When FePt2Au (P4/mmm) is calculated with LDA, the mean density of states in a window of roughly ±0.2 eV centred on E_F is 0.730 states/eV per atom, the average Fermi velocity is 4.908 10⁵ m/s, the near-E_F spin polarization is -24.45 % and the largest local magnetic moment (spin contribution) is 2.813 Bohr magnetons.